Crystal	Symmetry	System	experiment	Method	Remark	Result
NiPt2P6	P-3	-	-	DFT-r2SCAN	-	ΔHf -0.7 eV atom⁻¹
AgInSnSe2S2	Imma, No. 74	-	-	an optimally tuned hybrid (PBE-based)	-	tuned SR EXX fraction 23.5 %; Wannier function spread (tuning orbital) 4.78 Å²
Li2W2O7	P21/c, No. 14	-	-	DFT-r2SCAN	with most of the surface rearranged	area-weighted mean surface energy from the Wulff construction 0.44 J/m²; surface area fraction of the dominant form on the equilibrium crystal shape 25 %; equilibrium morphology flatness 1.07; elongation of the Wulff shape 1.27; particle sphericity from the Wulff construction 0.88; formation energy E_f of 5 nm NPs -2.306 eV atom⁻¹
Bi4Sc3InO16	P2, No. 3	-	-	DFT-r2SCAN	-	mean atomic volume 13 Å³ per atom
Fe3Ni4Sb4	P-43m, No. 215	-	-	DFT-r2SCAN	-	shear modulus μ 45 GPa; modulus of elasticity 119 GPa
LiScSe2	R-3m, No. 166	-	-	DFT-r2SCAN	-	ΔHf -1.8 eV atom⁻¹
zinc-blende CdTe	F-43m	-	density = 5.849 g/cm³, cohesive energy = 94.6 kcal/mol (atomization energy per formula unit)	r²SCAN+rVV10	-	crystallographic density Dx 5.72 g/cc; decomposition energy (negative if stable) -292 meV/atom; cohesive energy Ec 2.42 eV atom⁻¹
α-quartz GeO2	-	ion: H, by: interstitial, directions: 3	-	HSE06 (on a learned potential's structures, which DFT didn't relax again where its forces were small, with any size correction from that potential's own relaxations, and in HSE06's lattice)	-	HSE06 3D percolation barrier for interstitial H migration 0.35 eV
InAlAs2	Pna21, No. 33	-	-	an optimally tuned hybrid (PBE-based)	-	tuned SR EXX fraction 26.3 %; Wannier function spread (tuning orbital) 3.50 Å²
In2VO4(AsO4)	Amm2, No. 38	-	-	r²SCAN+rVV10	-	mean atomic volume 13 Å³ per atom
Ni12In10SnBi3	R3m, No. 160	-	-	DFT-r2SCAN	-	shear modulus μ 27 GPa; modulus of elasticity 71 GPa
LaIr2Ge2	I4/mmm, No. 139	-	-	DFT-r2SCAN	-	ΔHf -0.9 eV atom⁻¹